Simulation summary

| Compound | Space group | Case | Method | Remark | Result |
|---|---|---|---|---|---|
| CaRhP | I41md | - | DFT (LDA) | doubtful: it includes the strain energy of another functional's geometry | formation energy from the elements -1.07 eV/atom |
| InSnSe3 | P-1 | neutral Se-on-In antisite, 30-atom cell, from the pure elements | DFT-r2SCAN | - | defect formation energy 2.30 eV |
| orthorhombic Cu1 Ir2 Ni1 | Pmm2 | - | TM | - | density of states within about 0.4 eV of the Fermi energy 1.153 states/eV per atom |
| tetragonal Pd4 Ti3 | I4/mmm | - | MS-PBEl | doubtful: it includes the strain energy of another functional's geometry | formation energy from the elements -0.62 eV/atom |
| hexagonal Al1 C2 Cr4 Ge1 | P-6m2 | (11-20) facet, d_slab = 5.7 Å | DFT-HSE06 | doubtful: it includes the strain energy of another functional's geometry | surface energy σ 0.73 J/m² |
| 6H-PbI2 | - | 2D sheet, 1-layer slab | r2SCAN+D3(BJ) | - | cleaving energy 0.17 J/m² |
| rhombohedral As1 Cd1 Ga1 Se1 | R3m | - | PET-OMat-S (machine-learned potential) | - | mean atomic volume 26.6 A^3/atom |
| monoclinic Cr2 N5 Zr3 | C2/m | - | DFT-r2SCAN | - | formation energy from the elements -1.41 eV/atom |